DFT results

formula; symmetry; system; theory; remark; result
HZO; Pc, No. 7; O-site vacancy adjacent to Ta replacing Hf, polar orthorhombic phase, Hf and Zr in alternate (001) planes, charge -1, on the O site with 2 Hf at 2.12 to 2.24 Å and 2 Zr at 2.15 to 2.26 Å, atom: Ta with 6 O at 1.96 to 2.63 Å, part of the defect; r²SCAN; the vacancy's electrons may be shared out unevenly; Bader charge of Ta (ground state) 1.73 e
2H-tungsten diselenide; P6₃/mmc, No. 194; Se-site vacancy adjacent to Ta replacing W, 2H polytype, at the measured lattice, charge -1, atom: Ta with 5 Se at 2.54 to 2.57 Å and 2 W at 3.09 Å, part of the defect; r²SCAN; -; Bader charge of Ta (ground state) 1.39 e
clean, distorted cubic TaN(100) surface; -; "surface Ta atom (bonded to 5 N, and to N of the adsorbate; 0.5 Å below the adsorbate-free surface's top heavy atom; one of 3 alike) beside intact adsorbed ZrCp(NMe2)3, adsorbed at an areal density of 0.65/nm²"; r2SCAN on r2SCAN+rVV10 geometries; "the thin slab distorts; the surface is metastable, as it has a lower form"; "Bader charge of Ta (ground state) 1.86 e; Bader charge of Ta (with the core hole, counting its charge) 1.34 e; range of the initial-state Ta 4f7/2 shifts over the like atoms (highest less lowest) 0.17 eV"
Mo₃Al; Pm3̄n, No. 223; Ta replacing Al; r²SCAN; -; "Bader charge of Ta 0.58 e; magnetic moment of Ta 0 μB; relaxation volume 5.9 Å³; shortest Ta-Mo distance 2.80 Å"
m-zirconia; -; Ta replacing Zr adjacent to Ge replacing Zr, charge -1, atom: Ta with 7 O at 1.96 to 2.27 Å, part of the defect; r²SCAN; -; Bader charge of Ta (ground state) 2.94 e
clean Ta(110); -; "surface Ta atom (bonded to H and 10 Ta; level with the adsorbate-free surface's top heavy atom; one of 2 alike) beside reacted iPrOH (split into C3H7O (on Ta) and H (on Ta)), adsorbed at an areal density of 0.81/nm²"; r2SCAN on r2SCAN+rVV10 geometries; other products may be lower; "Bader charge of Ta (ground state) 0.07 e; Bader charge of Ta (with the core hole, counting its charge) -0.62 e; range of the initial-state Ta 4f7/2 shifts over the like atoms (highest less lowest) 0.05 eV"